DFT results

| compound | symmetry | case | theory | remark | isotropic ⁷⁵As hyperfine coupling a [MHz] | axial ⁷⁵As hyperfine coupling b (A∥ = a + 2b) [MHz] |
|---|---|---|---|---|---|---|
| zinc-blende GaAs | F-43m | Ga on As's site next to Ga on As's site, charge 0, spin 1, about Cs symmetry, nucleus: As with 4 Ga at 2.44 to 2.46 Å, 4.11 Å from the atom with the most spin, mean of 2 alike | r2SCAN on HSE06 geometries | the ground state is unsure; the isotropic part lacks core polarization; in a test radical the isotropic part was over 25% off the all-electron value | 18.9 | 7.40 |